Simulation summary

crystal, symmetry, theory, result
PdSi3P2, P1, r2SCAN meta-GGA, electronic contribution to the dielectric constant 20.6; phonon contribution to the static permittivity 2.08; refractive index 4.54; double refraction 0.384; reflectivity below the band gap 0.408; electronic polarizability 21.4 Å³ per formula unit
ZrTaN, P4/nmm, r2SCAN meta-GGA, λ_e-ph 0.52; proportion of the total e-ph coupling strength λ carried by the three lowest-lying branches 27 %; superconducting transition temperature 1.9 K; anisotropic T_c 4.7 K; superconducting transition temperature from the McMillan formula 2.3 K; Allen–Dynes T_c 2.4 K